Crystal & Case & Theory & Remark & Result \\
\hline
AlMe2(OiPr) adsorbed on fluorinated monoclinic HfO2(-111), with 18.3 F per nm² & coverage 0.76 per nm², intact & RPBE-D3//r2SCAN+rVV10 & not checked against measurements; counts from the monomer, though the vapour can be largely dimers; the surface is metastable, as it has a lower form; a bond of the surface opens & adsorption energy (negative if bound) -2.46 eV \\
elementary step CHNH* + * → CH* + NH* on Si-terminated Mo$_{5}$Si$_{3}$(110) & - & optB88-vdW//rev-vdW-DF2 & not checked against measurements & reaction energy (each species adsorbed separately) -0.85 eV \\
gaseous TiCl3(NSi2H6) & name: trichloro(disilylamido)titanium & ωB97M-V//ωB97X-D3(BJ) & - & N 2p share of the orbital emptied by vertical ionization 56 %; H 1s share of the orbital emptied by vertical ionization 21 %; Cl 3p share of the orbital emptied by vertical ionization 14 %; Ti 3d share of the orbital emptied by vertical ionization 5 %; root-mean-square radius of the orbital emptied by vertical ionization 2.1 Å \\
adsorbed cyclo-CH(CH$_{2}$CH$_{3}$)CH$_{2}$CH$_{2}$CH$_{2}$CH$_{2}$ on the (0001) surface of cobalt & - & rev-vdW-DF2 & - & longest C-C bond length within the adsorbate 1.55 Å \\
gas-phase dissociative ionization e⁻ + In(CH2Ph)Cl2 → In(CH2Ph)Cl + Cl⁺ + 2 e⁻ & - & PBE0-D3(BJ)//ωB97X-D3(BJ) & not checked against measurements & thermochemical threshold energy at 0 K 16.66 eV \\
the gas-phase dissociation IrCp(C2H4)(CO)⁺ → Ir(C2H4)(CO)⁺ + Cp & - & ωB97M-V//ωB97X-D3(BJ) & not checked against measurements & dissociation energy at 0 K 4.68 eV \\
an isolated pair of neutral C and Xe atoms & lowest electronic state found, relative to the separate atoms & scalar-relativistic Hartree-Fock & not checked against measurements & interaction energy (1 Å apart) 75.42 eV; interaction energy (1.1 Å apart) 49.87 eV; interaction energy (1.2 Å apart) 32.77 eV; interaction energy (1.3 Å apart) 21.54 eV; interaction energy (1.4 Å apart) 14.25 eV; interaction energy (1.5 Å apart) 9.551 eV \\
the gas-phase dissociation Mo(CO)5(CNMe) → Mo(CO)5 + CNMe & CNMe: methyl isocyanide & PBE0-D3(BJ)//ωB97X-D3(BJ) & not checked against measurements & bond dissociation energy at 0 K 1.93 eV \\
amorphous-phase InGaZnO$_{4}$ & In atom (bonded to 6 O; 3.88 Å from the defect) at an O vacancy holding one H (charge +1; as H on metal; the missing O was bonded to 2 Ga and 1 Zn; nearest metals Ga at 1.8 Å, Zn at 1.8 Å, Ga at 2.9 Å, Zn at 3.8 Å and Ga at 3.9 Å) & r2SCAN meta-GGA & such values missed their lab check, which had only other elements; a learned potential made the glass & quadrupole coupling C_Q of ¹¹⁵In -227 MHz; field-gradient asymmetry η 0.49 \\
the gas-phase dissociation Mn(CO)4 → Mn(CO)3 + CO & - & r2SCAN-D4//ωB97X-D3(BJ) & not checked against measurements; a ground state's spin is unsure & bond dissociation energy at 0 K 1.67 eV \\
one Ni atom on free-standing monolayer 1T-HfS2 with two S vacancies, one in each face and as close as they can be & - & HSE06+rVV10 on r2SCAN+rVV10 geometries & the same calculation in r2SCAN+rVV10 missed its lab check & binding energy (at its deepest site, against the free atom, positive if bound) 4.37 eV; energy relative to the free atom (at the transition state for passing through) -2.85 eV; energy relative to an adatom on the pristine sheet (at its deepest site) -1.03 eV; energy relative to an adatom on the pristine sheet (at the transition state for passing through) 0.49 eV \\
gas-phase dissociative ionization e⁻ + Hmmp → CH3OCH2C(CH3)2⁺ + OH + 2 e⁻ & parent molecule: 1-methoxy-2-methyl-2-propanol & ωB97M-V//ωB97X-D3(BJ) & - & thermochemical threshold energy at 0 K 10.64 eV \\
Mo(110) (clean surface) & reaction MoO2Cl2 → MoOCl2* + O* at a full inhibitor layer of methanethiol (bound by MeSH → CH3S* + ½ H2; 7.8 per nm²), 1.54 nm² cell & optB88-vdW//r2SCAN+rVV10 & not checked against measurements; the top may be a constrained point on the way into the layer & transition-state energy (relative to the separated reactants) -0.28 eV; shift of the transition-state energy by the inhibitor (inhibited less uninhibited surface, each at its best site) 4.35 eV \\
Ti_4/β-Mo$_{2}$N(001) (bare surface) & lowest form found, unreacted with the surface & GGA-PBEsol & the same calculation in r2SCAN+rVV10 missed its lab check; rests on an intact structure that is metastable against reacting with the surface & binding energy per atom against isolated adatoms (positive if bound) 0.56 eV; energy to detach one atom as an isolated adatom 1.19 eV; energy per atom relative to the bulk metal 0.12 eV; binding energy per atom against free atoms (positive if bound) 5.71 eV; energy to split into adsorbed clusters of 2 and 2 atoms 1.44 eV \\
monoclinic (P21/c) HfO2 with La on 12.5% of the cation sites and compensating vacancies on 3.12% of the O sites, with the dopants clustered on neighbouring sites & stress-free, Hf28La4O62 cell & HSE06 hybrid DFT & the monoclinic phase is strongly distorted & mean static permittivity (at fixed strain) 20.2; lowest principal static permittivity (at fixed strain) 17.3; middle principal static permittivity (at fixed strain) 20.5; highest principal static permittivity (at fixed strain) 22.9 \\
Pca2₁ HfO$_{2}$ with 3.12% Mg on cation sites, compensated by vacancies on 1.56% of O sites & (001) film at -3% biaxial strain, one quasi-random Hf31MgO63 cell, uniform polarization reversal with oxygen crossing the cation planes, through Pbcm & GGA-PBEsol & not checked against measurements & switching barrier 112.4 meV per formula unit; energy of the reversed state relative to the start, with the dopants left in place -0.1 meV per formula unit; spontaneous polarization (half the charge switched along c) 65.3 μC/cm² \\